DD-RSH-CAM with spin-orbit coupling gives CaPa2CO4 [R-3m] a theoretical DD-RSH-CAM direct–fundamental gap difference E_g,dir − E_g of 0.00 eV.

r²SCAN+U gives Ca₃O₁₃Sr₂V₃ [P3̄] a ρ of 3.69 g/cc and a decomposition energy (negative if stable) of 7 meV atom⁻¹.